formula, symmetry, case, functional, remark, result
NiP2GeSe6, C2, -, LDA, doubtful: it includes the strain energy of another functional's geometry, E_form -0.1 eV per atom
Al2 La1 O6 Ti1, "Imm2, #44", in the unit cell of LaYAl2O6, r2SCAN, -, maximum local spin moment 0.914 Bohr magnetons